First-principles data

Q: What does r²SCAN on r²SCAN+rVV10 geometries give for an F atom (bonded to Si, and to Hf of the surface) of intact adsorbed SiF4 on aminated m-HfO2(001) (3.8 μ-NH2 nm⁻², 3.8 μ-OH nm⁻²) (0.95 nm⁻² coverage) (remark: the surface is metastable, as it has a lower form)?
A: The Bader atomic charge q(F) in the electronic ground state is -0.83 e, the Bader charge of F with the core hole (hole charge included) is -0.04 e and the core-hole-induced increase in the adsorbate's Bader electron count (overestimates CT) is 0.17.